DFT results

PBE0-1/3 gives Li2RaGeTe2Se2 (Fmm2) (remark: doubtful: it includes the strain energy of another functional's geometry) a ΔE_mix vs. I-42m Li2RaGeSe4 and I-42m Li2RaGeTe4 of 14.90 meV per atom.